{"formula": "an O vacancy in amorphous In-Ga-Zn oxide (In:Ga:Zn = 1:3:6)", "case": "mean over O sites bonded to 2 Ga + 2 Zn", "xc": "DFT-r2SCAN", "remark": "a learned potential made the glass; not checked against measurements", "energy offset from the mean O site, q = +2 [eV]": 0.25}
{"formula": "H_i defect in amorphous In-Ga-Zn oxide, cation ratio In:Ga:Zn = 3:1:1", "case": "mean over O sites bonded to 1 In + 2 Ga", "xc": "DFT-r2SCAN", "remark": "a learned potential made the glass; not checked against measurements", "energy offset from the mean O site, q = +1 [eV]": -0.07}
{"formula": "V_O in a-InGaZnO4 (cooling rate 270 K/ps)", "case": "mean over O sites bonded to 2 In + 2 Zn", "xc": "DFT-r2SCAN", "remark": "a learned potential made the glass; not checked against measurements", "energy offset from the mean O site, q = +2 [eV]": -0.18}
{"formula": "V_O in a-Ga-Zn-O (Ga:Zn = 5:1)", "case": "mean over O sites bonded to 3 Ga + 1 Zn", "xc": "DFT-r2SCAN", "remark": "a learned potential made the glass; not checked against measurements", "energy offset from the mean O site, q = +2 [eV]": -0.12}
{"formula": "missing oxygen atom in amorphous In-Ga-Zn oxide with In, Ga and Zn in the atomic ratio 1:3:2", "case": "mean over O sites bonded to 1 Ga + 3 Zn", "xc": "DFT-r2SCAN", "remark": "a learned potential made the glass; not checked against measurements", "energy offset from the mean O site, q = +2 [eV]": -0.21}
{"formula": "H_i defect in amorphous In-Ga-Zn oxide, cation ratio In:Ga:Zn = 2:3:1", "case": "mean over O sites bonded to 2 Ga + 2 Zn", "xc": "DFT-r2SCAN", "remark": "a learned potential made the glass; not checked against measurements", "energy offset from the mean O site, q = +1 [eV]": 0.11}
{"formula": "H_i defect in amorphous In-Ga-Zn oxide, cation ratio In:Ga:Zn = 2:1:1", "case": "mean over O sites bonded to 2 In + 2 Ga", "xc": "DFT-r2SCAN", "remark": "a learned potential made the glass; not checked against measurements", "energy offset from the mean O site, q = +1 [eV]": 0.32}
{"formula": "an O vacancy in amorphous In-Ga-Zn oxide (In:Ga:Zn = 4:1:1)", "case": "mean over O sites bonded to 1 In + 2 Ga", "xc": "DFT-r2SCAN", "remark": "a learned potential made the glass; not checked against measurements", "energy offset from the mean O site, q = +2 [eV]": 0.16}
{"formula": "missing oxygen atom in amorphous In-Ga-Zn oxide with In, Ga and Zn in the atomic ratio 3:2:1", "case": "mean over O sites bonded to 2 Ga + 1 Zn", "xc": "DFT-r2SCAN", "remark": "a learned potential made the glass; not checked against measurements", "energy offset from the mean O site, q = +2 [eV]": 0.25}
{"formula": "H_i defect in amorphous In-Ga-Zn oxide, cation ratio In:Ga:Zn = 1:1:2", "case": "mean over O sites bonded to 1 In + 2 Ga", "xc": "DFT-r2SCAN", "remark": "a learned potential made the glass; not checked against measurements", "energy offset from the mean O site, q = +1 [eV]": 0.16}
{"formula": "H at an interstitial site in amorphous In-Zn oxide (In:Zn = 2:1 at. ratio)", "case": "mean over O sites bonded to 1 In + 2 Zn", "xc": "DFT-r2SCAN", "remark": "a learned potential made the glass; not checked against measurements", "energy offset from the mean O site, q = +1 [eV]": -0.40}
{"formula": "missing oxygen atom in amorphous In-Ga-Zn oxide with In, Ga and Zn in the atomic ratio 4:2:3", "case": "mean over O sites bonded to 1 In + 2 Ga + 1 Zn", "xc": "DFT-r2SCAN", "remark": "a learned potential made the glass; not checked against measurements", "energy offset from the mean O site, q = +2 [eV]": 0.05}
{"formula": "interstitial H in amorphous In-Ga-Zn oxide (In:Ga:Zn = 2:1:2)", "case": "mean over O sites bonded to 2 In + 1 Ga", "xc": "DFT-r2SCAN", "remark": "a learned potential made the glass; not checked against measurements", "energy offset from the mean O site, q = +1 [eV]": 0.04}
{"formula": "H_i defect in amorphous In-Ga-Zn oxide, cation ratio In:Ga:Zn = 3:1:2", "case": "mean over O sites bonded to 1 In + 1 Ga + 2 Zn", "xc": "DFT-r2SCAN", "remark": "a learned potential made the glass; not checked against measurements", "energy offset from the mean O site, q = +1 [eV]": 0.17}
{"formula": "missing oxygen atom in amorphous In-Ga-Zn oxide with In, Ga and Zn in the atomic ratio 2:1:3", "case": "mean over O sites bonded to 2 Ga + 1 Zn", "xc": "DFT-r2SCAN", "remark": "a learned potential made the glass; not checked against measurements", "energy offset from the mean O site, q = +2 [eV]": 0.05}
{"formula": "H_i defect in amorphous In-Ga-Zn oxide, cation ratio In:Ga:Zn = 1:1:4", "case": "mean over O sites bonded to 1 In + 1 Ga + 2 Zn", "xc": "DFT-r2SCAN", "remark": "a learned potential made the glass; not checked against measurements", "energy offset from the mean O site, q = +1 [eV]": 0.16}